* NaCaVF₆ (P4₂nm): r²SCAN + spin-orbit coupling MAE density 0.11 MJ/m³, magnetic anisotropy ΔE 0.085 meV per magnetic atom